DFT results

At the r2SCAN+rVV10 on rescaled rev-vdW-DF2 geometries level, Zn in place of one Si atom 2.1 Å below the Sc-terminated ScSi(010) surface (axes c < a < b) (remark: the same calculation in rev-vdW-DF2 missed its lab check on pure metals; run without spin, though it may be magnetic) shows an E_f(Zn_Si) with respect to solid Zn and Si of 0.86 eV. At the r2SCAN+rVV10 on rescaled rev-vdW-DF2 geometries level, Ga in place of one Si atom in the top plane of the Si-terminated PtSi(011) surface (axes b < a < c) (remark: the same calculation in rev-vdW-DF2 missed its lab check on pure metals) shows a substitutional impurity formation energy (μ_Ga set by gaseous GaH3 minus 3/2 H2, μ_Si by bulk solid Si) of -1.87 eV and an energy change on moving the impurity to this site from an equivalent site 5.1 Å below the surface of 0.00 eV. At the r2SCAN+rVV10 on rescaled rev-vdW-DF2 geometries level, Cl in place of one Mo atom 4.4 Å below the Mo(110) surface (remark: the same calculation in rev-vdW-DF2 missed its lab check on pure metals) shows an energy to replace one molybdenum atom with chlorine, referred to gaseous HCl less half a molecule of H2 and to solid molybdenum of 3.99 eV. According to r2SCAN+rVV10 on rescaled rev-vdW-DF2 geometries, Rh(100) with one top-layer Rh atom replaced by P (remark: the same calculation in rev-vdW-DF2 missed its lab check on pure metals) has a substitutional impurity formation energy (μ_P set by gaseous PH3 minus 3/2 H2, μ_Rh by bulk solid Rh) of -1.88 eV and an energy change on moving the impurity to this site from an equivalent site 3.7 Å below the surface of -1.64 eV. At the BEEF-vdW on rescaled rev-vdW-DF2 geometries level, Br in place of one Sc atom 0.2 Å below the Al/Sc-terminated Al3Sc(111) surface (Br relaxes off the site) (remark: the same calculation in rev-vdW-DF2 missed its lab check on pure metals) shows an energy to replace one scandium atom with bromine, referred to gaseous HBr less half a molecule of H2 and to solid scandium of 0.69 eV and an energy change on moving the impurity to this site from an equivalent site 4.9 Å below the surface of -4.14 eV. According to r2SCAN+rVV10 on rescaled rev-vdW-DF2 geometries, N in place of one Ti atom 0.6 Å below the Si/Ti-terminated C54-TiSi2(131) surface (axes a < b < c, N relaxes off the site) (remark: the same calculation in rev-vdW-DF2 missed its lab check on pure metals; metastable, as the impurity lies lower away from the site) has a substitutional impurity formation energy (μ_N set by gaseous NH3 minus 3/2 H2, μ_Ti by bulk solid Ti) of 2.93 eV and an energy change on moving the impurity to this site from an equivalent site 4.6 Å below the surface of -1.60 eV. At the BEEF-vdW on rescaled rev-vdW-DF2 geometries level, Ga in place of one Ir atom 4.4 Å below the Ir(111) surface (remark: the same calculation in rev-vdW-DF2 missed its lab check on pure metals) shows a substitutional impurity formation energy (μ_Ga set by gaseous GaH3 minus 3/2 H2, μ_Ir by bulk solid Ir) of -1.52 eV. At the r2SCAN+rVV10 on rescaled rev-vdW-DF2 geometries level, the Al-terminated Al3Ti(110) slab with one Pt atom substituted for Al in its uppermost atomic plane (remark: the same calculation in rev-vdW-DF2 missed its lab check on pure metals) shows an E_f(Pt_Al) with respect to solid Pt and Al of -0.79 eV and an energy change on moving the impurity to this site from an equivalent site 5.4 Å below the surface of 0.04 eV. According to r2SCAN+rVV10 on rescaled rev-vdW-DF2 geometries, the Ir_W defect 2.2 Å below the W(110) surface (remark: the same calculation in rev-vdW-DF2 missed its lab check on pure metals) has an E_f(Ir_W) with respect to solid Ir and W of 0.81 eV and an energy change on moving the impurity to this site from an equivalent site 4.4 Å below the surface of 0.04 eV. According to r2SCAN+rVV10 on rescaled rev-vdW-DF2 geometries, Zn in place of one Mo atom 2.4 Å below the Si-terminated hexagonal MoSi2(10-11) surface (remark: the same calculation in rev-vdW-DF2 missed its lab check on pure metals; metastable, as a structure with a displaced host atom lies lower) has an E_f(Zn_Mo) with respect to solid Zn and Mo of 2.93 eV and an energy change on moving the impurity to this site from an equivalent site 4.6 Å below the surface of -0.66 eV. According to RPBE on r2SCAN geometries, Si on Ta's site in amorphous Ru37Ta37N26 (mean over sites) (remark: not checked against measurements; a learned potential made the glass; only 2 sites gave a value) has a substitutional formation energy referenced to bulk Si and bulk Ta of 1.46 eV. According to RPBE on r2SCAN geometries, Na substituting for Ta in amorphous Cu50Ta50 (mean value over the sites sampled) (remark: not checked against measurements; a learned potential made the glass; only 2 sites gave a value) has a substitutional formation energy referenced to bulk Na and bulk Ta of 2.51 eV. At the RPBE on rescaled rev-vdW-DF2 geometries level, Cl in place of one Ru atom in the top plane of the Ru(10-10) surface (Cl relaxes off the site) (remark: the same calculation in rev-vdW-DF2 missed its lab check on pure metals; metastable, as the impurity lies lower away from the site) shows an energy to replace one ruthenium atom with chlorine, referred to gaseous HCl less half a molecule of H2 and to solid ruthenium of -0.12 eV and an energy change on moving the impurity to this site from an equivalent site 4.6 Å below the surface of -5.03 eV. At the rev-vdW-DF2 level, S in place of one Si atom in the top plane of the Ru/Si-terminated CsCl-type RuSi(110) surface (S relaxes off the site) (remark: this method missed its lab check on pure metals) shows a S-for-Si substitutional energy with μ(S) = E(H2S, gas) − E(H2, gas) and μ(Si) = E(solid Si) per atom of 0.43 eV and an energy change on moving the impurity to this site from an equivalent site 4.2 Å below the surface of -1.42 eV. According to BEEF-vdW on rescaled rev-vdW-DF2 geometries, Rh substituting for one Ni atom at a depth of 0.3 Å in Ni/Si-terminated NiSi(111) (axes chosen so that b < a < c) (remark: the same calculation in rev-vdW-DF2 missed its lab check on pure metals) has an energy to replace one nickel atom with rhodium, using solid rhodium and ferromagnetic solid nickel as reservoirs of -0.66 eV and an energy change on moving the impurity to this site from an equivalent site 4.0 Å below the surface of -0.19 eV. According to BEEF-vdW on rescaled rev-vdW-DF2 geometries, Al in place of one Ru atom 2.1 Å below the Al/Ru-terminated RuAl(110) surface (remark: the same calculation in rev-vdW-DF2 missed its lab check on pure metals) has an E_f(Al_Ru) with respect to solid Al and Ru of -0.24 eV and an energy change on moving the impurity to this site from an equivalent site 4.2 Å below the surface of -0.53 eV. At the r2SCAN+rVV10 on rescaled rev-vdW-DF2 geometries level, Sb substituting for one Co atom at a depth of 4.3 Å in Co/Si-terminated CoSi(100) (remark: the same calculation in rev-vdW-DF2 missed its lab check on pure metals; the slab may have a lower magnetic state; the clean slab may be magnetic; metastable, as a structure with a displaced host atom lies over 1 eV lower) shows a substitution energy of Sb for Co (Sb referenced to gas-phase SbH3 minus 3/2 H2, Co to ferromagnetic bulk Co) of 4.54 eV. According to BEEF-vdW on rescaled rev-vdW-DF2 geometries, the Si-terminated CoSi2(111) slab with one Ru atom substituted for Si in its uppermost atomic plane (ruthenium relaxes away from the ideal site) (remark: the same calculation in rev-vdW-DF2 missed its lab check on pure metals; the thin clean slab is slightly more stable with its upper planes slid) has an E_f(Ru_Si) with respect to solid Ru and Si of 0.01 eV and an energy change on moving the impurity to this site from an equivalent site 6.1 Å below the surface of -0.36 eV. At the BEEF-vdW on rescaled rev-vdW-DF2 geometries level, Cu(111) with one top-layer Cu atom replaced by H (H sits at the side of the vacancy, whose formation is included) (remark: the same calculation in rev-vdW-DF2 missed its lab check on pure metals; metastable, as the impurity lies lower away from the site) shows a substitution energy (H taken from gaseous ½ H2, Cu returned to solid Cu) of 1.09 eV and an energy change on moving the impurity to this site from an equivalent site 4.1 Å below the surface of -0.28 eV. At the r2SCAN+rVV10 on rescaled rev-vdW-DF2 geometries level, a single Ti-for-Ni substitution 0.2 Å under the mixed Al–Ni termination of NiAl(110) (remark: the same calculation in rev-vdW-DF2 missed its lab check on pure metals) shows an energy to replace one nickel atom with titanium, using solid titanium and ferromagnetic solid nickel as reservoirs of 1.05 eV and an energy change on moving the impurity to this site from an equivalent site 4.2 Å below the surface of -0.72 eV. At the rev-vdW-DF2 level, substitutional Ta at the Zr site 4.3 Å below the Si-terminated ZrSi2(021) surface (axes c < a < b) (remark: this method missed its lab check on pure metals) shows an E_f(Ta_Zr) with respect to solid Ta and Zr of 1.08 eV and an energy change on moving the impurity to this site from an equivalent site 4.6 Å below the surface of -0.02 eV. According to rev-vdW-DF2, Ge_Ni in FM Ni(111) (site depth 2.0 Å) (remark: this method missed its lab check on pure metals) has an energy to replace one nickel atom with germanium, using solid germanium and ferromagnetic solid nickel as reservoirs of -0.85 eV and an energy change on moving the impurity to this site from an equivalent site 4.0 Å below the surface of -0.02 eV. At the rev-vdW-DF2 level, the F_Al defect 2.4 Å below the Al(111) surface (fluorine relaxes away from the ideal site) (remark: this method missed its lab check on pure metals; metastable, as the impurity lies lower away from the site) shows an energy to replace one aluminum atom with fluorine, referred to gaseous HF less half a molecule of H2 and to solid aluminum of -0.13 eV and an energy change on moving the impurity to this site from an equivalent site 4.7 Å below the surface of -0.16 eV. According to BEEF-vdW on rescaled rev-vdW-DF2 geometries, substitutional Sb at the Ta site 4.2 Å below the Si-terminated TaSi2(10-12) surface (remark: the same calculation in rev-vdW-DF2 missed its lab check on pure metals; metastable, as a structure with a displaced host atom lies lower) has a substitutional impurity formation energy (μ_Sb set by gaseous SbH3 minus 3/2 H2, μ_Ta by bulk solid Ta) of 4.00 eV.